Simulation summary

At the optB88-vdW//rev-vdW-DF2 level, the dissociation of adsorbed NH$_3$ into adsorbed NH$_2$ and H on NH-precovered Mo(110) (7.1 NH per nm²) (1.12 nm² surface supercell) (remark: the same calculation in rev-vdW-DF2 missed its lab check on clean surfaces' barriers; the layer has a lower arrangement that the search missed; counts from the reactant's rearranged layer; the search may have missed a lower arrangement of the layer) shows a reverse activation barrier from the separately adsorbed products of 1.50 eV and an energy of the transition state less that on the clean surface, both relative to the gas of 0.25 eV.